an extra Ir atom in amorphous MgSiO3 (charge +2, Fermi level at mid-gap, mean over cells' lowest sites) was studied in PBEsol on r²SCAN geometries (remark: not checked against measurements; a learned potential made the glass), where its E_sol vs. bulk Ir equals 5.24 eV and its solution energy relative to a free Ir atom equals -3.13 eV. A Cl atom (bonded to Si of the surface) of reacted TaCl5 (split into Cl4Ta (on Si) and Cl (on Si)) on p(2×2) asymmetric-dimer reconstruction of clean Si(100) (coverage 0.85 per nm²) was studied in HSE06 ΔSCF on r²SCAN+rVV10 geometries (remark: not checked against measurements; other products may be lower), where its EB(Cl 2p3/2) minus mean EB of the 5 Cl bonded to Ta in gaseous TaCl5 equals -2.07 eV. Within LAK on r²SCAN geometries, InGaZnO4 (R3m) with [W_Zn] = 4.9×10²⁰ cm⁻³ (4% of all Zn sites) (crystal with Ga and Zn in separate layers, periodic array of neutral dopants, at the undoped r2SCAN lattice, site symmetry 3m, no spin-orbit coupling) (remark: the same calculation in HSE06 missed its lab check) is found to have a calculated Eg(doped) − Eg(undoped), taken between host-like band edges of -0.002 eV. Within PBE0-D3(BJ)//ωB97X-D3(BJ), the gas-phase metathesis SiH2(CH3)(N(CH3)2) + Al(CH3)3 → SiH(CH3)2(N(CH3)2) + AlH(CH3)2 (remark: not checked against measurements) is found to have a 298 K activation enthalpy for the singlet channel measured from the separated-reactant asymptote of 36.4 kJ/mol.